r2SCAN meta-GGA predicts that the (301) surface of MgZr8 (space group I4/mmm) has a surface energy σ of 1.6 J/m^2.
r2SCAN meta-GGA gives the (100) surface of CdAu4Ge2S7 (space group Cc) a surface energy σ of 0.2 J/m^2.
r2SCAN meta-GGA gives a (111)-oriented CaAg2Bi2 surface (space group #129) (remark: perhaps lowered by a distortion) a surface energy σ of 0.4 J/m^2.
r²SCAN+rVV10 gives the (010) surface of PaMnSi2 (space group Cmcm) a surface energy σ of 1.5 J/m^2.
r2SCAN meta-GGA gives a (211)-oriented L12 Pt3Ga surface a surface energy σ of 1.8 J/m^2.
r2SCAN meta-GGA predicts that a (110)-oriented Ba2SrSeO6 surface (space group #225) has a surface energy σ of 0.9 J/m^2.
r2SCAN meta-GGA predicts that a (112)-oriented TaNiP surface (space group #62) (no spin) has a surface energy σ of 1.7 J/m^2.
r²SCAN+rVV10 predicts that a (11-2)-oriented Na3BN2 surface (space group #14) has a surface energy σ of 0.7 J/m^2.
r2SCAN meta-GGA predicts that a (211)-oriented pyrochlore Gd2Hf2O7 surface has a surface energy σ of 1.9 J/m^2.
r²SCAN+rVV10 predicts that the (110) surface of Ca4N2S (space group I41/amd) (remark: may be polar) has a surface energy σ of 1.1 J/m^2.
r2SCAN meta-GGA predicts that a (121)-oriented Ca6Ag2Al surface (space group #71) has a surface energy σ of 0.7 J/m^2.
r2SCAN meta-GGA gives a (001)-oriented Y2Pd5Zn5 surface (space group #47) (another cut) a surface energy σ of 1.4 J/m^2.
GGA-PBEsol gives a (221)-oriented ordered V3Ge0.5Si0.5 surface (space group #200) a surface energy σ of 2.7 J/m^2.
r2SCAN meta-GGA predicts that a (30-32)-oriented Ca3Ni2In3 surface (space group #189) (no spin) (remark: perhaps lowered by a distortion) has a surface energy σ of 0.8 J/m^2.
r2SCAN meta-GGA predicts that a (010)-oriented Mg2Si5N8 surface (space group #4) (remark: may be polar) has a surface energy σ of 2.4 J/m^2.
r2SCAN meta-GGA predicts that a (101)-oriented AgCuHgGeTe4 surface (space group #82) has a surface energy σ of 0.3 J/m^2.